Calculated properties

We ran r2SCAN meta-GGA on Cd3Hg2S4Te (#44) (pressurized to 4 GPa) and found that its longest distance from S to its first shell of neighbours is 2.536 Å and its change in volume is -6.143 %.

We ran HSE06+D3(BJ) on Hf4SnS6Se4 (#156) and found that its calculated smallest direct gap is 2.092 eV and its hole mass (harmonic mean over directions) is 0.334 m_e.

We ran DFT (PBEsol) on MgSn2Bi2 (#36) and found that its density is 8.069 g/cm³, its mean distance to the nearest neighbour is 3.067 Å, its lattice constant a is 5.552 Å, its lattice constant b is 16.48 Å, its lattice constant c is 6.113 Å and its mean distance from Bi to its 6 nearest neighbours is 3.156 Å.

When RbCsAgAu3P2 (#8) is calculated with DFT (PBEsol) (remark: doubtful), the static dielectric constant is 15.6.